| Compound | Symmetry | System | Functional | Remark | Result |
|---|---|---|---|---|---|
| tetragonal Sn2Nb | I4/mcm, #140 | - | hybrid DFT (HSE06) | - | density of states N(E) averaged over approximately EF ± 0.4 eV 0.465 states/eV per atom |
| tetragonal Al4GaAs2Sb3 | I-4m2, #119 | Ge dopant on a Ga site, on 1 of 5 sublattice sites | DFT (r2SCAN) | - | substitution energy E_sub 1.58 eV |
| orthorhombic ordered Hf0.125Ti0.875N | Cmmm, #65 | - | DFT (PBEsol) | - | density of states N(E) averaged over approximately EF ± 0.4 eV 0.410 states/eV per atom |
| tetragonal ZnIr4Ca2P3 | P-4m2, #115 | neutral missing P atom (5-fold site), vs. pure elements, 30 atoms/cell | r2SCAN+D3(BJ) | doubtful: it includes the strain energy of another functional's geometry | defect formation energy 3.35 eV |
| hexagonal GaZr3Hf3Sb2 | P-62m, #189 | (10-10) slab, 19.5 Å thick film | DFT (PBEsol) | - | density of states N(E) averaged over approximately EF ± 0.2 eV 0.770 states/eV per atom |
| tetragonal CoRu4Hf5 | P4/mmm, #123 | (110) slab, 4.5 Å thick film | DFT (r2SCAN) | - | electron work function 4.17 eV |
| AgZnGaSe3 | P1 | - | PET-OMAD-S (machine-learned potential) | - | VRH shear modulus G 21.42 GPa; polycrystalline Young's modulus (Hill) 57.27 GPa; VRH Poisson's ratio 0.337; longitudinal wave velocity of the polycrystalline aggregate 3.942 km s⁻¹; S-wave velocity of the polycrystalline material 1.954 km s⁻¹; θD from the mean sound velocity 227.4 K |
| CaTlI3 | - | Cd substituting for Tl in a sheet, 1 in 6 | DFT (LDA) | doubtful | IP 4.61 eV |
| monoclinic NiMgF5 | C2/c, #15 | - | CAM-B3LYP | not the ground state; doubtful | calculated largest spacing between adjacent energy levels near the Fermi level 6.175 eV |
| Sr2AgBi | Fm-3m | neutral Sr vacancy, 32-atom cell, from the pure elements | DFT (PBEsol) | - | defect formation energy 2.11 eV |
| PtAu2 | P-3m1 | neutral Pt vacancy, 27-atom cell | DFT (PBEsol) | - | density of states N(E) averaged over approximately EF ± 0.4 eV 0.520 states/eV per atom |
| tetragonal Fe2CaSiP | I4mm, #107 | neutral Si antisite on the Fe site, calculated in a cell of 25 atoms | HSEsol | - | density of states N(E) averaged over approximately EF ± 0.4 eV 0.437 states/eV per atom |